How well do first-principles methods describe LaCuOS (P4/nmm)?

### Density
| source | value | notes |
|---|---|---|
| lab | 6.14 g/cm³ | measured density |
| r²SCAN | 6.155 g/cm³ | calculated |
| r2SCANh | 6.15 g/cm³ | calculated |
| GGA-PBE | 6.09 g/cm³ | calculated |
| r2SCAN+rVV10 | 6.25 g/cm³ | calculated |
| HSE06+D3 | 6.47 g/cm³ | calculated |
| HSE | 6.12 g/cm³ | calculated |
| GGA-PBEsol | 6.408 g/cm³ | calculated |

### Lattice constant a
| source | value | notes |
|---|---|---|
| lab | 3.999 Å | X-ray diffraction |
| lab | 3.993 Å | ZrCuSiAs type |
| PBE+D3 | 3.954 Å | calculated |
| B3LYP | 4.044 Å | calculated |
| revPBE | 4.027 Å | calculated |
| AM05 | 3.939 Å | calculated |
| HSE | 3.984 Å | calculated |
| revPBE+D3 | 3.942 Å | calculated |
| r2SCAN+D4 | 3.967 Å | calculated |
| rVV10 | 4.026 Å | calculated |
| GGA-PBE | 3.996 Å | calculated |
| PBE0 | 3.983 Å | calculated |
| LDA | 3.899 Å | calculated |
| r²SCAN | 3.977 Å | calculated |
| vdW-DF3-opt2 | 3.968 Å | calculated |
| GGA-PBEsol | 3.936 Å | calculated |